DFT results

We ran PBEsol, quasi-harmonic to first order on antiperovskite Dy3InN and found that its mean linear thermal expansion from 300 to 1000 K by PBEsol is 9.2 10⁻⁶/K, its mean linear thermal expansion at 300 K by PBEsol is 8.5 10⁻⁶/K, its mean Grüneisen parameter at 300 K by PBEsol is 1.36 and its thermal pressure coefficient at 300 K by PBEsol is 2.45 MPa/K.
We ran r²SCAN on GaAcO3 [R-3c] and found that its density-of-states mass of the electrons is 0.31 mₑ, its electron mass in the lightest direction is 0.30 mₑ, its electron mass in the heaviest direction is 0.33 mₑ, its electrons' distance to the next band at their edge is 1.06 eV, its density-of-states mass of the holes is 7.59 mₑ and its hole mass in the lightest direction is 0.86 mₑ.